Q: What does r2SCAN give for Au₂Te₂S (C2/m, #12)?
A: The mean distance from the Au site to its first shell of neighbours is 2.843 Å.